DFT results

According to r2SCAN, amorphous SiO2/HfO2 with an oxide layer of 50% Al and 50% Y (remark: a learned potential made the glass) has a Vt shift of -0.181 V, a Δt (thickness added to the stack) of 2.25 Å and a formation energy per cation from the crystalline oxide of 0.143 eV. At the r2SCAN level, MnNb3N3 in Pm-3m shows a rigidity modulus of 148 GPa and an E-modulus of 373 GPa. At the r²SCAN+rVV10 level, 4H SiC(101̄0) on an orthorhombic ZnSiN₂(100) substrate, coincidence cell 2 shows a work per unit area to separate the interface into two free surfaces of 2.94 J m⁻², a shortest distance across the interface of 1.63 Å and an interface dipole potential of -0.590 eV. According to r2SCAN, the (302̄) face of Ta₂N₃F in P2₁, No. 4 has a specific surface energy of 1.11 J m⁻². At the r²SCAN+rVV10 level, Pa-3 RuSe2(100) on P-3m1 CaMg2As2(10-11) shows a work per unit area to separate the interface into two free surfaces of 0.699 J m⁻², a shortest distance across the interface of 2.50 Å and an interface dipole potential of 0.890 eV. According to r²SCAN+rVV10, hexagonal GaN(112̄0) on a kesterite Cu₂ZnSnS₄(100) substrate has a work per unit area to separate the interface into two free surfaces of 1.03 J m⁻², a shortest distance across the interface of 1.69 Å and an interface dipole potential of -0.450 eV. According to r2SCAN, Hf₅Ti₄ in P6₃/mcm, No. 193 has a formation enthalpy of 0.04 eV atom⁻¹. According to r2SCAN, NaLi₂LuF₆ in R3, No. 146 has a formation enthalpy of -3.54 eV atom⁻¹. At the r²SCAN+rVV10 with HSE06 band edges level, Pm-3m Cu3Au(100) on F-43m ZnS(100), fit 2 (remark: this method failed a lab check: a barrier's change between two metals on one substrate) shows an n-SBH of 1.70 eV and a p-SBH of 1.70 eV. According to r²SCAN+rVV10, Ta₄CN in C2/m, No. 12 has a formation enthalpy of -0.86 eV atom⁻¹. At the r2SCAN level, the (202̄1) face of CoRu₇ in P6̄m2, No. 187 shows a specific surface energy of 2.99 J m⁻². According to r²SCAN+rVV10, B₂₇-TiB(001) on a cubic Si(100) substrate has a shortest distance across the interface of 1.97 Å and an interface dipole potential of -0.838 eV. At the r²SCAN+rVV10 with HSE06 band edges level, the hexagonal Ta₂AlC(0001)/cubic Ge(111) contact (remark: this method failed a lab check: a barrier's change between two metals on one substrate) shows an n-SBH of 0.485 eV and a p-SBH of 0.186 eV. According to r²SCAN+rVV10, hexagonal Nb₂GaC(0001) on an orthorhombic AlGaN₂(100) [wurtzite (11-20)] substrate has a shortest distance across the interface of 2.17 Å and an interface dipole potential of 0.645 eV. According to r²SCAN+rVV10, monolayer SnSe on Au(111) has an unrelaxed work of adhesion of 0.880 J m⁻², an interface distance d of 2.74 Å, a WF of the contact of 5.32 eV and a sheet-induced vacuum level shift of -0.834 eV. At the HSE06 with spin–orbit coupling level, the InAsP (P content 75%)–In₀.₂₅Al₀.₆₈₇₅Ga₀.₀₆₂₅As heterointerface grown on InP(001) shows a conduction band offset ΔEc (positive if lower in InAs₀.₂₅P₀.₇₅) of 0.601 eV, a valence band offset ΔEv (positive if lower in In₀.₂₅Al₀.₆₈₇₅Ga₀.₀₆₂₅As) of 0.00465 eV, a calculated bandgap of InAs₀.₂₅P₀.₇₅ of 1.09 eV and a calculated bandgap of In₀.₂₅Al₀.₆₈₇₅Ga₀.₀₆₂₅As of 1.70 eV.